We ran r²SCAN on monoclinic NaCrO2 (C2/m) (+1.12% shear strain between [010] and [001]) and found that its average nearest-neighbor distance is 2.093 Å, its shortest center-to-vertex distance in the Cr coordination polyhedron is 2.015 Å and its distance from chromium to the furthest atom in its first coordination sphere is 2.017 Å.
We ran WC on orthorhombic GeSiO4 (Cmmm) and found that its theoretical band gap is 3.0 eV.
When monoclinic Sn3Ge3N8 (Pm) (-3% biaxial strain in the (001) plane) is calculated with LDA (remark: doubtful), the hole conductivity effective mass (directional harmonic mean) is 1.948 m_e.
When orthorhombic MnPtPdNi (Pmmm) is calculated with PBEsol, the magnetization M is 1.1 μ_B/atom.
When orthorhombic CuInPI (I212121) (+4.5% shear strain between [010] and [001]) is calculated with revPBE (remark: doubtful: the differences between the cells may be largely numerical noise or rounding), the hole conductivity effective mass (directional harmonic mean) is 0.204 m_e.
When tetragonal Hf2CN (P4/mmm) is calculated with r²SCAN, the volume is 12 Å^3/atom.
We ran SevenNet-l3i5 (machine-learned potential) on monoclinic GeSiO2S2 (C2) (remark: without LO-TO splitting) and found that its highest phonon wavenumber at q = 0 (without LO–TO splitting) is 992 cm^-1.
When SnWO5 (Cc) (at 4 GPa) is calculated with HSE06@PBE, the theoretical direct band gap is 3.457 eV.